First-principles data

ZrOSe (space group P4/nmm, tetragonal)
functional: HSE
calculated Eg (direct): 1.36 eV

ferrous perrhenate (FeRe2O8) (space group R-3, rhombohedral)
functional: r²SCAN+U
remark: the magnetic order is undecided
site magnetic moment (max.): 3.45 μ_B
μ0M: 0.00 T
ferromagnetic stabilization energy relative to the lowest competing magnetic order: -1 meV per magnetic atom

Cu2GaAlS4 (space group I-4, tetragonal)
functional: r²SCANh
volume per atom: 18.5 Å³ per atom

lithium hexatitanate (Li2Ti6O13) (space group C2/m, monoclinic)
functional: r²SCAN
net magnetization: 0.00 μ_B/atom

Cs2CoF5 (space group Fmm2)
functional: r²SCAN
site magnetic moment (max.): 2.95 μ_B
μ0M: 0.24 T
ferromagnetic stabilization energy relative to the lowest competing magnetic order: 0.0 meV per magnetic atom

beryllium dibromide (BeBr2) (space group Ibam, orthorhombic)
functional: derived from diffusion Monte Carlo on cohesion (with LDA's fixed nodes, against r²SCAN+rVV10)
decrease in cohesive energy E_coh with diffusion Monte Carlo (DMC): 0.12 eV/atom

Mg3Co4Ge4 (space group Immm)
functional: r²SCAN
site magnetic moment (max.): 1.40 μ_B
μ0M: 0.00 T
spin polarization ratio at the Fermi energy (absolute value): 0.0 %
ferromagnetic stabilization energy relative to the lowest competing magnetic order: -37 meV per magnetic atom

TiPt2 (space group P6422, hexagonal)
functional: GGA-PBE
net magnetization: 0.00 μ_B/atom

YMn4Al8 (space group I4/mmm)
functional: GGA-PBE
site magnetic moment (max.): 1.73 μ_B
μ0M: 0.00 T
spin polarization ratio at the Fermi energy (absolute value): 0.0 %
ferromagnetic stabilization energy relative to the lowest competing magnetic order: -46 meV per magnetic atom

LaAgAl2 (space group Cmcm, orthorhombic)
functional: r²SCAN
calculated band gap: 0.00 eV

Re4CoIr (space group Amm2, orthorhombic)
functional: r²SCAN
modulus of elasticity in shear: 182.7 GPa
Young's modulus: 469 GPa

LaV2B6 (space group Immm)
functional: r²SCAN
heat of formation: -0.70 eV/atom

Y3Al11 (space group Immm, orthorhombic)
functional: GGA-PBE
crystallographic density Dx: 3.42 g/cc
E_hull (compound itself excluded from the hull): 37 meV atom⁻¹
E_coh per atom: 3.93 eV/atom
N(EF): 0.34 per eV per atom

ZrGe2O6 (space group P-31m)
functional: GGA-PBE
crystallographic density Dx: 5.69 g/cc
E_hull (compound itself excluded from the hull): 26 meV atom⁻¹
E_coh per atom: 5.78 eV/atom

Li3Be2B4 (space group C2/m, monoclinic)
functional: GGA-PBE
volume per atom: 9.7 Å³ per atom

FeZrCl6 (space group C2/c, monoclinic)
functional: r²SCAN+U
crystallographic density Dx: 2.76 g/cc
E_hull (compound itself excluded from the hull): -4 meV atom⁻¹

AgBaC3N3 (space group P21/m, monoclinic)
functional: a learned potential, harmonic, on a structure that the potential relaxed and DFT didn't
lowest zone-center optical phonon frequency (MLIP, imaginary shown as negative): 32 cm^-1
ω_max(Γ) (MLIP, no LO-TO splitting): 2202 cm^-1
lowest vibrational wavenumber among modes that double the unit cell (machine-learned force field, negative when imaginary): -23 cm^-1
largest imaginary phonon frequency from a machine-learning potential (given as negative, 0 if none): -23 cm^-1
highest phonon wavenumber calculated with a machine-learning force field: 2202 cm^-1

Sr3Be3W2O12 (space group Ia-3d, cubic)
functional: r²SCAN
volume per atom: 11.3 Å³ per atom

LiMnGaF7 (space group P-1, triclinic)
functional: r²SCAN+U
net magnetization: 0.00 μ_B/atom

KAlSeS (space group I212121)
functional: GGA-PBE
volume per atom: 27.8 Å³ per atom

Cs2SnGeBr6 (space group Fm-3m)
functional: r²SCAN+rVV10
highest zone-centre vibrational wavenumber excluding the longitudinal-optical (LO) shift: 165 cm^-1

W2RhIr2B5 (space group Imm2, orthorhombic)
functional: r²SCAN
bulk elastic modulus: 311 GPa

ZrAuGa (space group F-43m, cubic)
functional: r²SCANh
calculated band gap: 1.14 eV

SrSiTeO6 (space group P6322)
functional: r²SCAN
net magnetization: 0.00 μ_B/atom

Cr3Hf2Ta2O12 (space group C2/m, monoclinic)
functional: GGA-PBE
volume per atom: 12.2 Å³ per atom

ThO(CN2) (space group P21/m, monoclinic)
functional: r²SCAN
volume per atom: 14.4 Å³ per atom

La2MgPtO6 (space group P21/c)
functional: r²SCAN
volume per atom: 12.5 Å³ per atom

MnFeIr2 (space group P4/mmm)
functional: r²SCAN
volume per atom: 13.6 Å³ per atom

BiAsI2Br4 (space group P-1, triclinic)
functional: r²SCAN+D4
net magnetization: 0.00 μ_B/atom

half-Heusler HfPtSn
functional: r²SCAN
crystallographic density Dx: 12.80 g/cc
E_hull (compound itself excluded from the hull): -231 meV atom⁻¹
E_coh per atom: 6.19 eV/atom

cobalt(I) fluoride (CoF) (space group P1, triclinic)
functional: r²SCAN+U
site magnetic moment (max.): 2.40 μ_B
μ0M: 0.00 T
ferromagnetic stabilization energy relative to the lowest competing magnetic order: -2 meV per magnetic atom

Ruddlesden-Popper Sr3Cr2O7 (space group I4/mmm)
functional: r²SCAN+U
heat of formation: -2.73 eV/atom